sapphire (Al2O3) | PBE+D3(BJ) (remark: doubtful: it includes the strain energy of another functional's geometry) | energy per atom referenced to the C2/m structure: -34.85 meV/atom
rutile TiO2 | GFN1-xTB (tight binding) | energy per atom referenced to the C2/m structure: 8.28 meV/atom
Pb2SSe (No. 166) | WC (remark: doubtful: it includes the strain energy of another functional's geometry) | energy per atom referenced to the C2/m structure: -2.20 meV/atom
ilmenite LiNbO3 | GGA-PBEsol | energy per atom referenced to the C2/m structure: -23.74 meV/atom
cubic ZrO2 (Fm-3m) | rigid-ion Morse (force field) | energy per atom referenced to the C2/m structure: -132.6 meV/atom
corundum-type Ga2O3 | DFT-LDA | energy per atom referenced to the C2/m structure: -47.73 meV/atom
TiO (No. 221) | SevenNet-l3i5 (machine-learned potential) | energy per atom referenced to the C2/m structure: 52.50 meV/atom
cubic Ba2BiTaO6 (Fm-3m) | GGA-PBEsol | energy per atom referenced to the C2/m structure: 18.07 meV/atom